First-principles data

Q: What does r²SCAN give for Er on Hf's site in HfO2 in Pca21?
A: The nearest-neighbour distance d_NN of Er (neighbour: O), charge 0 is 2.14 Å and the Δr(Er) from the lattice site, q = 0 is 0.06 Å.

Task: estimate the HSE06 result for Er on the Sn site in α-SnO.
Answer: nearest-neighbour distance d_NN of Er (neighbour: O), charge +1 2.20 Å and Δr(Er) from the lattice site, q = +1 0.06 Å

Q: What does r²SCAN give for Er on Ga's site in ZnInGaO4 in R3m (remark: this charge state isn't settled)?
A: The nearest-neighbour distance d_NN of Er (neighbour: O), charge +1 is 2.07 Å and the Δr(Er) from the lattice site, q = +1 is 0.01 Å.

Q: What does r²SCAN give for Er on the In site in bixbyite In2O3 in Ia-3, cubic (on the 24d site with 6 O neighbours at a mean 2.19 Å) (remark: this charge state isn't settled)?
A: The nearest-neighbour distance d_NN of Er (neighbour: O), charge +2 is 2.18 Å and the Δr(Er) from the lattice site, q = +2 is 0.20 Å.

Task: estimate the DD-RSH-CAM result for Er on the Zr site in zircon (ZrSiO4).
Answer: nearest-neighbour distance d_NN of Er (neighbour: O), charge +1 2.15 Å, Δr(Er) from the lattice site, q = +1 0.22 Å, nearest-neighbour distance d_NN of Er (neighbour: O), charge 0 2.16 Å, Δr(Er) from the lattice site, q = 0 0.12 Å, nearest-neighbour distance d_NN of Er (neighbour: O), charge -1 2.24 Å and Δr(Er) from the lattice site, q = -1 0.00 Å